First-principles data

Within SCAN, PbIn2Te4 (space group I422) is found to have a theoretical VBM–CBM gap of 0.8 eV.
Ir4Cu3Al (space group I4/mmm) was studied in HSE12s, where its theoretical VBM–CBM gap equals 0.0 eV.
In6Ag2Ga (space group P-3m1) was studied in hybrid DFT (HSE06), where its theoretical VBM–CBM gap equals 0.0 eV.
Within hybrid DFT (HSE06), Fe5PtNi2 (space group I4/mmm) is found to have a theoretical VBM–CBM gap of 0.0 eV.
Within DFT (r2SCAN), MgPbZn2Se4 (space group I-42m) is found to have a theoretical VBM–CBM gap of 1.3 eV.
Ti2SnN (space group P63/mmc) (+2% biaxial strain in the (0001) plane, other dimensions held) was studied in DFT (r2SCAN), where its theoretical VBM–CBM gap equals 0.0 eV.
Mn2RhAuSb2 (space group P-4m2) was studied in hybrid DFT (HSE06), where its theoretical VBM–CBM gap equals 0.0 eV.
In2NP (space group Cm) was studied in optB88-vdW, where its theoretical VBM–CBM gap equals 0.0 eV.
Cs2Rh2NiS4 (space group Cmcm) was studied in hybrid DFT (HSE06), where its theoretical VBM–CBM gap equals 1.3 eV.
Within GW (G0W0 from HSE06), ScOF (space group Pmmn) is found to have a theoretical VBM–CBM gap of 7.9 eV.
Within DFT (r2SCAN), Ni4S (space group I-42m) (at the lattice parameters of Pd4S) is found to have a theoretical VBM–CBM gap of 0.0 eV.
Within rMS-RPBEl, Hf3Zr3PtSb2 (space group P-62m) ((11-20) plane strained biaxially by +1%) is found to have a theoretical VBM–CBM gap of 0.0 eV.
CuSn2Sb3 (space group Cc) (at 1 GPa) was studied in DFT (PBEsol), where its theoretical VBM–CBM gap equals 0.0 eV.
Within r2SCAN-L, Si2C3 (space group Imm2) is found to have a theoretical VBM–CBM gap of 0.0 eV.
PbCdSnS3 (space group Imm2) was studied in hybrid DFT (HSE06), where its theoretical VBM–CBM gap equals 0.7 eV.
Within HSE06+D3(BJ), W2V2SSe7 (space group P3m1) is found to have a theoretical VBM–CBM gap of 0.0 eV.